Calculated properties

| Crystal | Space group | Case | Theory | Remark | Result | experiment |
|---|---|---|---|---|---|---|
| TiMnSn4 | P6222 | - | r2SCAN meta-GGA | - | average volume per atom 21.8 A^3/atom | - |
| Ag3Sb4Tm3 | I-43d | - | r2SCAN meta-GGA | - | density ρ 9.19 g/cm^3; decomposition energy ΔEd (compound minus competing phases) 146 meV/atom | - |
| Ti3Pd5 | P4/mmm | (001) surface | r2SCAN meta-GGA | - | surface energy σ 1.95 J/m² | - |
| SrPb3O4 | P-62c | (30-31) surface | r2SCAN meta-GGA | perhaps lowered by a distortion | surface energy σ 0.41 J/m² | - |
| ordered NbW0.125Mo0.875O4 | Fmm2 | - | r2SCAN+U | - | largest atom-resolved magnetic moment 1.72 μB; μ0M 0.02 T; unsigned degree of spin polarisation at EF 0.00 %; lowest energy among non-FM spin configurations, referenced to FM -56 meV per magnetic atom | - |
| D022 vanadium trialuminide | - | (111)-oriented surface | r2SCAN meta-GGA | - | E_vac − EF 4.26 eV | - |
| Bi5O9Sr | P1 | - | r2SCAN+rVV10 | - | E_exf 31.3 meV/Å²; E_exf (no vdW term) 12.76 meV/Å² | - |
| AgAlMg2S4 | Pmn21 | - | r2SCAN meta-GGA | - | density ρ 2.94 g/cm^3; decomposition energy ΔEd (compound minus competing phases) 7 meV/atom; crystal binding energy relative to isolated atoms 4.00 eV per atom | - |
| Li2SnSiS4 | I-42m | - | HSE06 hybrid DFT | - | calculated smallest direct band-gap energy Eg,dir 2.61 eV; bandgap calculated with spin–orbit coupling (SOC) 2.36 eV; density ρ 3.03 g/cm^3; decomposition energy ΔEd (compound minus competing phases) 31 meV/atom | - |
| ZnTa2O6 | Pbcn | - | HSE06 hybrid DFT | - | calculated smallest direct band-gap energy Eg,dir 4.73 eV | band gap = 4.36 eV |
| MnPt7Rh16 | Cm | (10-1)-oriented surface | r2SCAN meta-GGA | - | surface energy σ 2.47 J/m² | - |
| Cu7Hf6Zn16 | Fm-3m | - | r2SCAN meta-GGA | - | net magnetization 0.00 Bohr magnetons per atom | - |